compound	space group	case	method	remark	result	experiment
Fe3Co4Sn2	P-3m1	-	DFT (PBEsol)	-	density of states within about 0.2 eV of the Fermi level 0.830 states/eV per atom; spin polarisation near the Fermi level -52.06 %; largest spin moment on one atom 2.892 μB	-
MnAl	Pm-3m	+0.5% biaxial strain in the (110) plane	DFT (r2SCAN)	-	density of states within about 0.2 eV of the Fermi level 0.511 states/eV per atom; mean Fermi velocity 5.599 10⁵ m/s; spin polarisation near the Fermi level -39.42 %; largest spin moment on one atom 3.345 μB; energy relative to the unstrained cell 0.629 meV/atom; mean in-plane stress, positive in tension 1.253 GPa	unstrained MnAl (τ, P4/mmm): ordered moment = 1.94 μB (for Mn)
SrCaInN	Cmcm	-	DFT (PBEsol)	-	density of states within about 0.2 eV of the Fermi level 0.330 states/eV per atom	-
RuGe	Pnma	-	BLYP	-	density of states within about 0.2 eV of the Fermi level 0.831 states/eV per atom	-
TaP	Fm-3m	-	AM05+SOC	-	density of states within about 0.2 eV of the Fermi level 0.669 states/eV per atom; mean Fermi velocity 7.091 10⁵ m/s	-
Ba2IrPtS6	Fm-3m	-	hybrid DFT (HSE06)	doubtful	density of states within about 0.2 eV of the Fermi level 0.846 states/eV per atom	-
TaPtS4	P2/m	on the lattice of VPtS4	rev-vdW-DF2	-	density of states within about 0.2 eV of the Fermi level 0.577 states/eV per atom	-
TaNb3C4	Pm-3m	-	DFT (PBEsol)	-	density of states within about 0.2 eV of the Fermi level 0.342 states/eV per atom	-
ZnNbF6	Fm-3m	-1% biaxial strain in the (001) plane	vdW-DF-C09	doubtful: the average over energy may be far from the value at the Fermi level itself, and can even change the other way	density of states within about 0.2 eV of the Fermi level 1.800 states/eV per atom	-
Zr2IrNiGe4	Pm	+3% uniaxial strain along [001], other dimensions held	DFT-LDA	-	density of states within about 0.2 eV of the Fermi level 0.378 states/eV per atom	-
Cr2Fe	Cmcm	-	MVS	-	density of states within about 0.2 eV of the Fermi level 0.861 states/eV per atom; spin polarisation near the Fermi level 39.13 %; largest spin moment on one atom 2.529 μB	-
GeSiC	I4_1md	-	r2SCAN+SOC	-	density of states within about 0.2 eV of the Fermi level 0.095 states/eV per atom	-